compound; symmetry; system; method; remark; result
trigonal Ga2AlAs3; P31m; (10-10)-oriented surface, 18.0 Å slab; r²SCAN; -; surface energy σ 0.72 J/m²
rhombohedral BiFeAl2O6; R3; -; optB88-vdW; not the ground state; highest spin magnetic moment among all atomic sites 4.005 Bohr magnetons
LaYSbBi; R3m; Se substituting for Sb, 1 in 7; MACE-MPA-0 (machine-learned potential); -; energy of substitution -1.42 eV
rhombohedral TiAl (titanium aluminide); R-3m; (10-11)-oriented surface, 10.0 Å slab; HSE06; doubtful: it includes the strain energy of another functional's geometry; surface energy σ 1.58 J/m²